DFT results

At the HSE06 + one-dimensional multiphonon theory level, a lithium–vacancy defect pair (Li_{Ga}–V_{N}) in wurtzite GaN (net spin 0 μB at charge +1 and 1 μB at charge 0) (remark: one charge is never the lowest (negative U); such values missed their lab check badly, and real capture can be far faster) shows a direct MPE electron capture cross section at 300 K (initial charge +1) of 1.3e-14 cm², a direct MPE electron capture cross section at 150 K (initial charge +1) of 5.1e-15 cm², a direct MPE electron capture cross section at 450 K (initial charge +1) of 2.4e-14 cm², an electron capture coefficient C_n at 300 K by direct multiphonon capture, initial charge state +1 of 3.3e-07 cm³/s, an activation energy of the electron capture cross-section near 300 K, charge state +1 of 0.04 eV and a direct multiphonon hole capture cross-section at 300 K, charge state 0 of 4.4e-16 cm².

According to harmonic transition-state theory on RPBE//rev-vdW-DF2, the surface reaction CH₂C(C)OH_ads → CHC(C)OH_ads + H_ads on single-crystal Cu(111) has a log10 k_f(200 °C) in s⁻¹ of -4.7, a log10 k_f(300 °C) in s⁻¹ of -1.7, a log10 k_f(400 °C) in s⁻¹ of 0.4 and a log10 of the reverse reaction rate per site in s⁻¹ at unit coverages and 300 °C of 7.5.

At the transition-state theory on rev-vdW-DF2//r²SCAN+rVV10 level, the etch step HF(g) → F (on 1 W) + H (on 1 O) (HF splitting its H-F bond, starting over W and O) on W(110), with half a layer of O in threefold hollows (2×1) (1.13 nm² cell) (remark: not checked against measurements) shows a log10(rate/s⁻¹) per free site, from the gas at 1 Torr and 600 °C of 4.5.

According to r²SCAN+rVV10, a tetragonal PbTiO₃(001) film (space group P4mm) between two short-circuited RuO₂-terminated SrRuO₃(001) electrodes (17 cation planes thick, ending in PbO, cubic perovskite SrRuO3 strained to fit the film, abrupt single-domain model, with Sr in place of all the outermost cations at its top interface, polarized toward the top interface) (remark: not checked against measurements; carriers spilled into the film in r2SCAN+rVV10, so barriers and fields reflect a pinned band edge, not the interface) has an internal electric field along the film normal (positive along the polarization) of -4.6 MV/cm.

At the r2SCAN level, δ-TaN (No. 225) (remark: not checked against measurements; the lattice has imaginary phonons at 295 K in one or more functionals) shows a spin-summed Fermi surface area of 66.0 Å⁻², a mean Fermi velocity v_F of 11.4 ×10⁵ m/s and a g(E_F), electronic density of states per atom at the Fermi level of 0.386 states/(eV atom).

According to scalar-relativistic r²SCAN, a pair of neutral Ca and Rb atoms in vacuum (lowest electronic state found, head-on collision, by centre-of-mass energy) (remark: not checked against measurements) has an internuclear separation at closest approach for E = 1 eV of 2.779 angstrom, an internuclear separation at closest approach for E = 3 eV of 2.262 angstrom, an internuclear separation at closest approach for E = 10 eV of 1.808 angstrom, an internuclear separation at closest approach for E = 30 eV of 1.451 angstrom, an internuclear separation at closest approach for E = 100 eV of 1.094 angstrom and an internuclear separation at closest approach for E = 300 eV of 0.814 angstrom.

At the PBEsol + harmonic transition-state theory on rescaled r²SCAN geometries and vibrations level, migration of the sulfur interstitial in titanium nitride TiN (No. 225) (at rest S takes a site of N and pushes that atom out) (remark: not checked against measurements; the small cell strains the interstitial, raising its energy; the small cell strains the saddle, raising its energy; most of the impurity would be trapped at vacancies, so a measured diffusivity would be lower) shows a base-10 logarithm of the diffusivity D (m²/s) at 100 °C of -44.0, a base-10 logarithm of the diffusivity D (m²/s) at 400 °C of -27.4, a base-10 logarithm of the diffusivity D (m²/s) at 800 °C of -19.7, an activation energy for diffusion from the Arrhenius slope at 400 °C of 2.76 eV and a log₁₀[D₀/(m² s⁻¹)] at 400 °C of -6.8.

According to ωB97X-D3(BJ), gaseous SiF2Cl2⁺ (doublet, cation of: dichlorodifluorosilane) has a zero-point vibrational energy of 0.263 eV, a lowest harmonic frequency of 157 1/cm and an ω_max (harmonic) of 1115 1/cm.